First-principles data

crystal, symmetry, case, theory, remark, result
CdNi2Br6, -, "freestanding sheet, -1% uniaxial strain in its plane, at right angles to a shortest lattice vector", DFT (PBEsol), -, calculated electronic band gap 0.81 eV
rhombohedral Na2TaNbO6, R3, +0.75% uniaxial strain along [0001], DFT (PBE), doubtful, minimum first-shell distance around Na 2.457 Å